Computed values

Formula, Symmetry, System, Functional, Remark, Result
ceria (cerium(IV) oxide), -, Zn on the Ce site, DD-RSH-CAM, -, "shortest Zn–O bond length, q = +4 1.95 Å; Zn off-site displacement, q = +4 0.77 Å; shortest Zn–O bond length, q = +3 1.99 Å; Zn off-site displacement, q = +3 0.67 Å; shortest Zn–O bond length, q = +2 2.00 Å; Zn off-site displacement, q = +2 0.52 Å"
rutile GeO2, P42/mnm, Zn on Ge's site, HSE06, -, "shortest Zn–O bond length, q = -1 1.95 Å; Zn off-site displacement, q = -1 0.00 Å; shortest Zn–O bond length, q = -2 2.01 Å; Zn off-site displacement, q = -2 0.00 Å"
ordered Hf0.5Zr0.5O2, "P21, no. 4", "Zn interstitial, ordered phase of the alloy", HSE06, this charge state isn't settled, "shortest Zn–O bond length, q = +2 1.87 Å; shortest Zn–O bond length, q = 0 1.98 Å; shortest Zn–O bond length, q = -1 1.98 Å; shortest Zn–O bond length, q = -2 1.98 Å"
ordered PbZr0.5Ti0.5O3, "R3m, no. 160", Zn on the Zr site, HSE06, this charge state isn't settled, "shortest Zn–O bond length, q = 0 2.00 Å; Zn off-site displacement, q = 0 0.20 Å; shortest Zn–O bond length, q = -2 1.99 Å; Zn off-site displacement, q = -2 0.17 Å"